Simulation summary

r²SCAN predicts that ordered Ga0.5Al1.5O3 (Pc) has a net magnetic moment of 0.00 μB/atom.
r²SCAN predicts that NaTaWN4 (P21) has a net magnetic moment of 0.00 μB/atom.